First-principles data

formula & symmetry & theory & mean atomic volume [A^3/atom] \\
\hline
orthorhombic Mo1 Nb1 Te8 V2 & Pmm2 & r2SCAN+rVV10 & 26.2 \\